Calculations on ZnCd₃TeSe₂S (Cm) with GGA-PBEsol yield a hole effective mass m_h* harmonically averaged over directions of 0.171 m_e and an enthalpy of mixing ΔH_mix from the P4̄2m end members Zn₄TeSe₂S and Cd₄TeSe₂S of 6.999 meV/atom.

With r2SCAN meta-GGA, we obtain for a 2D sheet of ordered MoSe₁.₅Te₀.₅ a hole effective mass m_h* harmonically averaged over directions of 0.636 m_e.

With PBEsol+U, we obtain for the lithium copper sulfide LiCuS (P4₂/mmc) a hole effective mass m_h* harmonically averaged over directions of 0.333 m_e.

With GLLB-SC, we obtain for Sn2GeSi3N8 (R3m) a hole effective mass m_h* harmonically averaged over directions of 1.572 m_e.

Calculations on sodium lithium carbonate (C2/m) with r2SCAN meta-GGA (remark: doubtful) yield a hole effective mass m_h* harmonically averaged over directions of 2.540 m_e.

Calculations on the aluminum zirconium titanium oxide Al₄ZrTiO₁₀ (Amm2) with GGA-PBEsol yield a hole effective mass m_h* harmonically averaged over directions of 1.090 m_e, a Voigt–Reuss–Hill shear modulus of 87.74 GPa, a polycrystalline Young's modulus (Hill) of 226.6 GPa, a highest Gamma-point phonon wavenumber of the calculated cell of 853.4 cm^-1, a Poisson's ratio (Voigt–Reuss–Hill average) of 0.291 and a v_L (polycrystal) of 8.662 km/s.

With r2SCAN meta-GGA, we obtain for ordered Sc₀.₅Al₀.₅N (Cm) a hole effective mass m_h* harmonically averaged over directions of 0.486 m_e.

With GGA-PBE, we obtain for SnGeSi₂O₈ (P1) (remark: doubtful) a hole effective mass m_h* harmonically averaged over directions of 2.410 m_e.

With DFT-LDA, we obtain for HfGe2Si3N8 (Cm) a hole effective mass m_h* harmonically averaged over directions of 0.688 m_e.

Calculations on the potassium silver gold antimonide K₄AgAuSb₂ (C2/m) with mBJ (remark: doubtful) yield a hole effective mass m_h* harmonically averaged over directions of 2.032 m_e.

Calculations on Hf₃S₅Se (R3) with r2SCAN+D3(BJ) yield a hole effective mass m_h* harmonically averaged over directions of 0.751 m_e.

Calculations on a 2D sheet of 24H-cadmium diiodide (4 monolayers) with r2SCAN+D3(BJ) yield a hole effective mass m_h* harmonically averaged over directions of 0.788 m_e.

With rev-vdW-DF2, we obtain for In6Se5S (Cm) (remark: doubtful: the gap is so narrow that the bands may be inverted) a hole effective mass m_h* harmonically averaged over directions of 0.077 m_e.

With vdW-DF2, we obtain for the lithium zirconium molybdenum oxide Li₂ZrMoO₆ (R3̄) a hole effective mass m_h* harmonically averaged over directions of 1.800 m_e.

Calculations on CdInGaSe4 (I-4) with DFT-LDA yield a hole effective mass m_h* harmonically averaged over directions of 0.214 m_e.

Calculations on ordered Mg₀.₅Zn₀.₅Cl₂ (C2/m) with PBE+D3(BJ) (remark: doubtful) yield a hole effective mass m_h* harmonically averaged over directions of 1.134 m_e.

With PBE+D3(BJ), we obtain for a 2D sheet of ordered In₀.₇₅Ga₀.₂₅Se a hole effective mass m_h* harmonically averaged over directions of 4.367 m_e.

With GGA-PBEsol, we obtain for Mg6AsP2Br3 (R32) a hole effective mass m_h* harmonically averaged over directions of 0.546 m_e, a Voigt–Reuss–Hill shear modulus of 13.35 GPa, a polycrystalline Young's modulus (Hill) of 36.45 GPa, a highest Gamma-point phonon wavenumber of the calculated cell of 301.8 cm^-1, an enthalpy of mixing ΔH_mix from the P6̄m2 end members Mg₂PBr and Mg₂AsBr of -1.016 meV/atom and a Poisson's ratio (Voigt–Reuss–Hill average) of 0.366.

With DFT-LDA, we obtain for a 2D sheet of 1T-stannic selenide (P3̄m1) (4 monolayers) a hole effective mass m_h* harmonically averaged over directions of 0.936 m_e.

Calculations on ordered Al₀.₅In₀.₅N (R3m) with GGA-PBEsol yield a hole effective mass m_h* harmonically averaged over directions of 0.334 m_e and a highest Gamma-point phonon wavenumber of the calculated cell of 714.4 cm^-1.

Calculations on GaAl₄P₃As₂ (Imm2) with rSCAN yield a hole effective mass m_h* harmonically averaged over directions of 0.399 m_e.

With r2SCAN meta-GGA, we obtain for ordered Zn₀.₇₅Cd₀.₂₅O (P4̄3m) a hole effective mass m_h* harmonically averaged over directions of 0.381 m_e.

With GGA-PBEsol, we obtain for the scandium indium aluminum nitride Sc₂In₃AlN₆ (C2/m) a hole effective mass m_h* harmonically averaged over directions of 0.543 m_e, a Voigt–Reuss–Hill shear modulus of 115.0 GPa, a polycrystalline Young's modulus (Hill) of 289.3 GPa, a Poisson's ratio (Voigt–Reuss–Hill average) of 0.258 and a v_L (polycrystal) of 7.312 km/s.

Calculations on the scandium bismuth gallium oxide ScBiGa₂O₆ (R3) with WC yield a hole effective mass m_h* harmonically averaged over directions of 2.007 m_e.

With PBE+D3(BJ), we obtain for a 2D sheet of titanium tin sulfide TiSn₂S₆ (C2/m) (2 monolayers) a hole effective mass m_h* harmonically averaged over directions of 0.340 m_e.

Calculations on a 2D sheet of ordered WS₀.₅Se₁.₅ (P2/m) (1-layer-thick film) with GGA-PBE yield a hole effective mass m_h* harmonically averaged over directions of 0.442 m_e.

Calculations on BaPbTiSnO6 (Imm2) with GGA-PBE yield a hole effective mass m_h* harmonically averaged over directions of 1.044 m_e and a highest Gamma-point phonon wavenumber of the calculated cell of 763.8 cm^-1.

Calculations on ordered GeS₀.₂₅Se₀.₇₅ (Pmc2₁) with optB88-vdW yield a hole effective mass m_h* harmonically averaged over directions of 0.372 m_e.

Calculations on Sr₂Bi₂O₄BrCl (Amm2) with r2SCAN meta-GGA yield a hole effective mass m_h* harmonically averaged over directions of 2.679 m_e.

With r2SCAN meta-GGA, we obtain for the cadmium zinc mercury sulfide Cd₉Zn₂HgS₁₂ (Cm) a hole effective mass m_h* harmonically averaged over directions of 0.403 m_e and an enthalpy of mixing ΔH_mix from the Cm end members Cd₃ZnS₄ and Cd₃HgS₄ of -3.261 meV/atom.

With PBE+D3, we obtain for a 2D sheet of BiSbSeTe₂ (C2/m) (1-layer-thick film) (remark: doubtful) a hole effective mass m_h* harmonically averaged over directions of 0.793 m_e.

With GGA-PBEsol, we obtain for the sodium barium bismuth phosphide Na₃Ba₃Bi₂P (P6̄) a hole effective mass m_h* harmonically averaged over directions of 0.187 m_e, a Voigt–Reuss–Hill shear modulus of 19.42 GPa, a polycrystalline Young's modulus (Hill) of 47.59 GPa, a highest Gamma-point phonon wavenumber of the calculated cell of 178.5 cm^-1, an enthalpy of mixing ΔH_mix from the P6̄2m end members NaBaP and NaBaBi of 18.44 meV/atom and a Poisson's ratio (Voigt–Reuss–Hill average) of 0.225.